Calculated properties

compound, system, theory, remark, result, measured
MoGe2(001) (Pnma)/HgCdTe2(100) (P-4m2) [zincblende (110)] interface, -, r²SCAN+rVV10 with HSE06 band edges, this method failed a lab check: a barrier's change between two metals on one substrate, electron barrier -0.35 eV; hole barrier 0.78 eV, -
ScRe2–SiGe(110) interface, -, r²SCAN with HSE06 band edges, this method failed its lab check, electron barrier 0.55 eV; hole barrier 0.48 eV, -
H as an interstitial at the interface of NiGe(212) on Ge(001), 1.55×10¹⁴ per cm², r2SCAN meta-GGA, the Fermi level reaches a band edge; an idealized interface; this method failed its lab check, electron barrier 0.28 eV; hole barrier 0.08 eV, -
ScAs–Si(100) interface, -, r²SCAN with HSE06 band edges, this method failed its lab check, electron barrier 0.19 eV; hole barrier 0.93 eV, -
film of amorphous Al0.7Hf0.3ON0.43 on GaN, -, r²SCAN with hybrid band edges, a learned potential made the glass; this method failed a lab check: barrier for electrons, electron barrier 1.568 eV, -
P63/mmc ZrNi3(10-10) on I-42d MgSiAs2(110), -, r²SCAN+rVV10 with HSE06 band edges, this method failed a lab check: a barrier's change between two metals on one substrate, electron barrier 0.74 eV; hole barrier 1.02 eV, -
TaB(010) (Cmcm)/KAlF4(001) (P4/mbm) interface, -, r²SCAN+rVV10 with HSE06 band edges, this method failed a lab check: a barrier's change between two metals on one substrate, electron barrier 6.11 eV; hole barrier 3.59 eV, -
Ta3B4–Ge(111) interface, -, r²SCAN with HSE06 band edges, this method failed its lab check, electron barrier 0.74 eV; hole barrier -0.09 eV, -
YSe(100) (Fm-3m)/InSb(100) (F-43m) interface, -, r²SCAN+rVV10 with HSE06 band edges, this method failed a lab check: a barrier's change between two metals on one substrate, electron barrier -0.10 eV; hole barrier 0.19 eV, -
RhGe–AlGaSb2(110) interface, -, r²SCAN with HSE06 band edges, this method failed a lab check: a barrier's change between two contacts on one III–V crystal; this method failed a lab check: a barrier's change between two nitrides or other such compounds on Si or Ge, electron barrier 0.55 eV; hole barrier 0.29 eV, -
Sr2Nb5O9(001) (P4/mmm)/Xe(100) (Fm-3m) interface, -, r²SCAN+rVV10 with HSE06 band edges, this method failed a lab check: a barrier's change between two metals on one substrate, electron barrier 1.42 eV; hole barrier 5.55 eV, -
NiBi2–c-BN(001) interface, -, r²SCAN with HSE06 band edges, this method failed its lab check, electron barrier 2.64 eV; hole barrier 3.14 eV, -
TiIr3(110) (Pm-3m)/CuGaS2(110) (I-42d) interface, -, r²SCAN+rVV10 with HSE06 band edges, this method failed a lab check: a barrier's change between two metals on one substrate, electron barrier 0.95 eV; hole barrier 1.23 eV, -
Nb5Si3–AlN(000-1) interface, -, r²SCAN with HSE06 band edges, this method failed its lab check, electron barrier 2.40 eV; hole barrier 3.21 eV, -
R-3m PtCoO2(0001) on P4/nmm LaCuOS(001), -, r²SCAN+rVV10 with HSE06 band edges, this method failed a lab check: a barrier's change between two metals on one substrate, electron barrier 1.77 eV; hole barrier 1.09 eV, -
RuZn3–AlGaN2(000-1) interface, -, r²SCAN with HSE06 band edges, this method failed its lab check, electron barrier 2.38 eV; hole barrier 1.81 eV, -
MoP(0001) (P-6m2)/WS2(0001) (P63/mmc) interface, -, r²SCAN+rVV10 with HSE06 band edges, this method failed a lab check: a barrier's change between two metals on one substrate, electron barrier 0.59 eV; hole barrier 0.92 eV, -
Ni3Se2(10-11) (R32)/MgSiAs2(001) (I-42d) interface, -, r²SCAN+rVV10 with HSE06 band edges, this method failed a lab check: a barrier's change between two metals on one substrate, electron barrier 1.26 eV; hole barrier 0.50 eV, -
Fm-3m Ir(100) on F-43m NbFeSb(100), -, r²SCAN+rVV10 with HSE06 band edges, this method failed a lab check: a barrier's change between two metals on one substrate, electron barrier 0.56 eV; hole barrier 0.69 eV, -
Pt3Sn(111)/monolayer HfS2 junction, -, r²SCAN+rVV10 with HSE06 band edges, "this method failed a lab check: a barrier's change between two contacts, against spectra", electron barrier 0.467 eV; hole barrier 1.586 eV, -
Pmmn Cu3Al(100) on F-43m AlSb(111)B, -, r²SCAN+rVV10 with HSE06 band edges, this method failed a lab check: a barrier's change between two metals on one substrate, electron barrier 1.12 eV; hole barrier 0.43 eV, -
amorphous HfO2 on GaN, -, r²SCAN with hybrid band edges, a learned potential made the glass; this method failed a lab check: barrier for electrons, electron barrier 2.057 eV, "the interface of GaN with HfO2: conduction band offset = 0.9 eV (HfO2's edge is the higher, PEALD HfO2, XPS)"
Sb(0001) on a ZrSiO4(101) substrate, -, r²SCAN+rVV10 with HSE06 band edges, -, electron barrier 3.77 eV, -
Hf2Au–N-terminated diamond(110) interface, -, r²SCAN with HSE06 band edges, this method failed its lab check, electron barrier 2.52 eV; hole barrier 2.78 eV, -